Simulation summary

- GaN (gallium mononitride), O replacing N next to a Ga vacancy, charge +1, spin 3/2, about Cs symmetry, nucleus: Ga with 4 N at 1.93 to 1.94 Å, 1.93 Å from the atom with the most spin, mean of 2 alike, the higher in isotropic coupling's size of 2 such: HSE06 (remark: a state with opposed spins is lower; the ground state is unsure) e²qQ/h for ⁶⁹Ga 11.0 MHz, EFG asymmetry parameter η 0.35, integrated spin magnetization in the atom's Voronoi volume -0.004 electrons, s-orbital spin population in the atom's PAW sphere -0.006 electrons, p-orbital spin population in the atom's PAW sphere -0.011 electrons, Nd↑ − Nd↓ in the atom's PAW sphere 0.010 electrons